Calculated properties

Cd3 Mg1 S1 Te3(11-20) (space group No. 156), film thickness 4.5 Å by N12-SX => ionization potential (IP) 5.99 eV
Al4 W1 (space group No. 8), Zn incorporated on the Al sublattice (Zn_{Al}) (site 4 of 7), substitution level 1/24 by PBEsol => N(E) within ~0.4 eV of EF 0.366 states/eV per atom
orpiment (As2S3) (space group P21/c), Sb substituting for S (site 1 of 3), 1 in 24 by MS1 (remark: doubtful: it includes the strain energy of another functional's geometry) => substitution energy E_sub 1.38 eV
Ge1 V5(010) (space group No. 65), film thickness 18.4 Å by HSEsol+SOC => N(E) within ~0.2 eV of EF 0.553 states/eV per atom
C1 Hf2 N4(10-11) (space group No. 164), film thickness 8.5 Å by r²SCAN+D3(BJ)-ATM => surface energy per unit area 1.14 J/m²
Au2 Mg1 Sc3(101) (space group No. 123), film thickness 13.0 Å by r²SCAN => surface energy per unit area 1.39 J/m²
beta-SrCN2 (space group R-3m), (11-20) surface, 5.9 Å film by r²SCAN => surface energy per unit area 0.68 J/m²
S2 Se3 Te1 Zn6 (space group No. 115), neutral vacant Zn site (Va_{Zn}) (site 3 of 3), supercell size: 24 atoms by r²SCAN => average outward movement of the atoms coordinating the defect site 0.032 Å, greatest distance moved by any host atom 0.178 Å
Ag1 Y4 (space group No. 87) by rev-vdW-DF2 => N(E) within ~0.4 eV of EF 1.337 states/eV per atom
Mo1 S8 Sn1 W2 (space group No. 187), Cl incorporated on the S sublattice (Cl_{S}) (site 2 of 4), substitution level 1/24 by PET-OMAD-S+D3(BJ) (machine-learned potential) => substitution energy E_sub 0.98 eV
Ba1 Ga1 Zn1 (space group No. 62), neutral vacant Ga site (Va_{Ga}), 24-atom supercell, referenced to the pure elements by PBEsol => E_form 1.07 eV
RbCuC2 (space group P42/mmc), Ge substituting for C, 1 in 16 by PBEsol => substitution energy E_sub 1.94 eV
Hg1 Mg1 Te4 Zn2 (space group No. 82), Ga incorporated on the Zn sublattice (Ga_{Zn}) (site 1 of 2), substitution level 1/8 by HSE06 => calculated largest gap near EF 1.328 eV, calculated occupied-unoccupied gap 0.000 eV
As2 Ba1 Fe1 Mn1 (space group No. 119), Cu incorporated on the Mn sublattice (Cu_{Mn}), substitution level 1/5 by PBEsol (remark: doubtful) => substitution energy E_sub 0.30 eV
B2 La3 N4(100) (space group No. 71), film thickness 3.6 Å by HSEsol+SOC => work function φ 2.58 eV
Cd2 Ga1 Mg1 (space group No. 63) by PBEsol (remark: doubtful) => mean nearest-neighbour distance 2.900 Å, c lattice constant 9.205 Å
Ba4 O12 Pb3 Sc1 (space group No. 229), As incorporated on the Pb sublattice (As_{Pb}), substitution level 1/6 by r²SCAN => N(E) within ~0.4 eV of EF 0.505 states/eV per atom
Al1 Co3 Pt2, (110) film, approximately 8 Å in thickness, {110}-oriented in the parent tetragonal frame, manganese in place of the outermost aluminum by r²SCAN (remark: doubtful) => N(E) within ~0.2 eV of EF 0.632 states/eV per atom
RbSeS2 (space group P1) by DD-PBE0 => calculated bandgap 2.16 eV
Cd6 S5 Se1 (space group No. 21), neutral vacant Cd site (Va_{Cd}) (next to 4 S), supercell size: 24 atoms by r²SCAN => average outward movement of the atoms coordinating the defect site -0.003 Å, greatest distance moved by any host atom 0.066 Å
Co1 Pt3 (space group No. 221), Fe incorporated on the Co sublattice (Fe_{Co}), substitution level 1/8 by HSE06 => N(E) within ~0.4 eV of EF 0.505 states/eV per atom, near-EF spin polarization 2.50 %, max. atomic spin moment ms 3.758 μ_B
Sb1 Sn1 Ti1(010) (space group No. 70), film thickness 12.1 Å by PBEsol => N(E) within ~0.2 eV of EF 0.706 states/eV per atom
Al3 Cu2 Rh1 Zr3 (space group No. 189), Ga incorporated on the Al sublattice (Ga_{Al}), dopant: Ga, 11.1% by PBEsol => N(E) within ~0.4 eV of EF 0.777 states/eV per atom
Y2ScAu2 (space group P4/mbm) by HSE12 => N(E) within ~0.2 eV of EF 0.995 states/eV per atom
cotunnite hafnia by r²SCAN+rVV10 => E_onset (α = 10 μm⁻¹) 5.684 eV, reflectance R at λ = 589 nm 15.85 %, refractive index at 589 nm 2.323, k at 589 nm 0.000, refractive index at 193 nm 3.262, k at 193 nm 0.552 [expt.: HfO2 (phase not stated): refractive index 2.122 (at 589 nm)]
Al2 As1 Sb1 (space group No. 8) by r²SCAN => cell parameter a 7.804 Å, lattice parameter b 25.13 Å, c lattice constant 3.897 Å
Au1 Se5 Y6(010) (space group No. 12), film thickness 12.1 Å by vdW-DF-C09 => work function φ 2.67 eV
YCu3O4 (space group Pm-3n), neutral Cu vacancy, 32-atom cell by r²SCAN => average outward movement of the atoms coordinating the defect site 0.179 Å, greatest distance moved by any host atom 0.179 Å
In1 Se1 Tl1 (space group No. 12) by r²SCAN => N(E) within ~0.2 eV of EF 0.154 states/eV per atom
Cu2 La4 O1(100) (space group No. 139), film thickness 12.3 Å by BLYP => N(E) within ~0.2 eV of EF 1.048 states/eV per atom
Al3 As5 Ga2 (space group No. 8), neutral vacant As site (Va_{As}) (site 1 of 5), supercell size: 30 atoms by r²SCAN (remark: doubtful) => total magnetization of the cell 0.333 μ_B, max. atomic spin moment ms 0.049 μ_B
Cd1 Mg3 S4 (space group No. 215), Ga incorporated on the Cd sublattice (Ga_{Cd}), substitution level 1/8 by r²SCAN => substitution energy E_sub 1.48 eV